Calculated properties

Compound & System & Theory & Remark & Surface-normal component of the infrared intensity per cell [km/mol] \\
\hline
hydroxylated α-cristobalite SiO$_2$(101) (single silanols, 4.9 OH/nm²) & band of the bend of OH bonded to Si (one mode per cell) at the reacting site after the step O-H* + Hf(NEt2)4 → O-Hf(NEt2)3* + HNEt2, 1.6 nm² surface cell & r2SCAN+rVV10 & not checked against measurements; the product may have lower forms & 17 \\